DFT results

[PBE] ScTiAl4Si2 [P-4m2], no spin: bulk modulus B = 103 GPa
[r²SCAN+rVV10] LiBO2 [P21/c]: bulk modulus B = 63 GPa